First-principles data

formula	space group	system	theory	remark	result	measured
cadmium diarsenide(100) surface	Pna21	d_slab = 10.3 Å	DFT-HSE06	-	CBM depth below vacuum 3.25 eV	-
CaAuInGa intermetallic	Cmc21	(010) facet, d_slab = 5.3 Å	DFT-r2SCAN	-	mean distance to the closest neighbouring atom 2.821 Å; separation of the film's two opposite outermost atomic planes 3.564 Å; minimum nearest-neighbour distance 2.651 Å	-
CsPb2Cl5 (cesium lead chloride)	Immm	(100) facet, d_slab = 4.3 Å	r2SCAN+rVV10	-	IP 6.47 eV	-
CrFe4Ir4	I4/mmm	-	DFT-r2SCAN	doubtful	C13 170.8 GPa; C33 290.9 GPa; C44 136.2 GPa; maximum local spin moment 3.095 μ_B; Poisson's ratio (Voigt–Reuss–Hill average) 0.318; polycrystalline P-wave velocity 4.887 km s⁻¹	-
HfZr6C2N5	Imm2	-	DFT-r2SCAN	-	unit-cell parameter a 3.264 Å; b-axis lattice constant 4.606 Å; unit-cell edge length c 22.87 Å	-
Ga4PSb3	R3m	Si substitutional on Sb (SiSb) (site 2 of 3), 1/12 substitution	DFT-r2SCAN	-	substitution energy 0.66 eV	-
IrAl5 intermetallic	I4/mcm	-	DFT-r2SCAN	-	density of states within about 0.4 eV of the Fermi energy 0.271 states/eV per atom	-
MnCoPtNi intermetallic	Pmmm	-	DFT-PBEsol	-	density of states within about 0.4 eV of the Fermi energy 1.256 states/eV per atom; spin polarisation of the electronic states near the Fermi level 25.94 %; maximum local spin moment 2.864 μ_B	-
HgGa2Po4(101) surface	I-42m	d_slab = 11.0 Å	DFT-HSE06	-	IP 5.14 eV	-
LaPd2GaGe (lanthanum palladium gallium germanide)	P4/nmm	(100) facet, d_slab = 8.6 Å	DFT-PBEsol	-	density of states within about 0.2 eV of the Fermi energy 0.583 states/eV per atom	-
Cu2HfP2 (copper hafnium phosphide)	P-3m1	(10-11) facet, d_slab = 8.6 Å	vdW-DF2	-	electron work function 5.47 eV	-
Pt8Sn intermetallic	I4/mmm	(001) facet, d_slab = 5.9 Å	PET-MAD-S 1.6 (machine-learned potential)	-	surface formation energy 1.85 J m-2	-
Zr2PdGe2 (zirconium palladium germanide)	C2/m	Sn substitutional on Ge (SnGe) (next to 1 Ge, 3 Pd and 5 Zr), 1/12 substitution	DFT-r2SCAN	-	density of states within about 0.4 eV of the Fermi energy 0.478 states/eV per atom	-
SnSi6 (tin silicide)	C2/m	neutral Li interstitial defect (Li_i), 42 atoms per supercell	DFT-HSE06	-	calculated largest gap near E_F 0.574 eV; calculated highest occupied to lowest unoccupied eigenvalue gap 0.000 eV	-
SrAsH	P21/m	neutral Sr-site vacancy (VSr), 48-site supercell, all Δμ = 0 relative to the elemental phases	r2SCAN+D3(BJ)-ATM	-	defect formation energy 5.39 eV	-
Ti4Ag3 intermetallic	I4/mmm	(110) facet, d_slab = 8.1 Å	DFT-PBEsol	-	surface formation energy 1.93 J m-2	-
SrAc2S2H4(100) surface	I4/mmm	d_slab = 6.2 Å	DFT-PBEsol	-	IP 3.35 eV	-
La2In intermetallic	Pnma	(010) facet, d_slab = 8.3 Å	DFT-HSE06	doubtful: it includes the strain energy of another functional's geometry	surface formation energy 0.82 J m-2	-
RhPt3In	Cmcm	(001) surface, 7.9 Å film	DFT-PBEsol	-	electron work function 5.15 eV	-
Fr2KCdF6 (francium potassium cadmium fluoride)	I4/m	O substitutional on F (OF) (site 1 of 2), 1/18 substitution	DFT-HSE06	doubtful: the average over energy may be far from the value at the Fermi level itself, and can even change the other way	density of states within about 0.4 eV of the Fermi energy 0.559 states/eV per atom	-
CaLaZnIn intermetallic	F-43m	(110) facet, d_slab = 8.0 Å	HISS	-	electron work function 3.50 eV	-
Ta7VC8 (tantalum vanadium carbide)	P-1	-	r2SCAN+SOC	-	density of states within about 0.4 eV of the Fermi energy 0.340 states/eV per atom	-
calcium hexafluorotitanate(100) surface	C2/m	d_slab = 8.2 Å	DFT-r2SCAN	-	calculated E_g^dir 5.359 eV	-
Y3Pt2AuZn3 intermetallic	P-62m	-	MACE-MPA-0 (machine-learned potential)	-	lowest ω_opt(Γ) (< 0 if imaginary) 68.64 1/cm	-
B-Nb2O5	C2/c	V substituting for Nb, 1 in 8	DFT-r2SCAN	-	calculated largest gap near E_F 2.608 eV; calculated highest occupied to lowest unoccupied eigenvalue gap 2.608 eV	undoped Nb2O5 (orthorhombic, Pbam): band gap 3.5 eV
HgZn5Se3Te3	Cm	Bi substitutional on Te (BiTe) (site 2 of 3), 1/9 substitution	DFT-r2SCAN	doubtful	substitution energy 2.14 eV	-
MnPt2Sn4 intermetallic	R-3m	(10-11) facet, d_slab = 11.1 Å	PBEsol+DMFT	-	largest persistent d-electron local moment in the paramagnet 3.772 μ_B; highest instantaneous on-site magnetic moment of the d electrons 3.869 μ_B	-
Sr2In2O5	-	(100) film, about 14 Å thick (on the ordered crystal's own axes), with Pb for the outermost Sr	DFT-HSE06	-	CBM depth below vacuum 2.44 eV	-
PtCu6 intermetallic	R-3m	(10-11) facet, d_slab = 6.9 Å	r2SCAN+D3(BJ)	-	electron work function 4.36 eV	-
Ta2Nb9 intermetallic	C2/m	neutral Nb-site vacancy (VNb) (site 4 of 5), supercell size: 33 atoms, chemical potential limit: Nb-rich	DFT-HSE06	doubtful: it includes the strain energy of another functional's geometry	defect formation energy 3.10 eV	-
TaWS4 (tantalum tungsten sulfide)	P-6m2	-	r2SCAN+D3(BJ)	-	unit-cell parameter a 3.245 Å; unit-cell edge length c 12.29 Å	-
B8 barium oxide	-	Br substitutional on O (BrO), 2.78% Br doping	DFT-r2SCAN	-	calculated largest gap near E_F 2.894 eV; calculated highest occupied to lowest unoccupied eigenvalue gap 0.000 eV	undoped BaO (Fm-3m): band gap 3.9 eV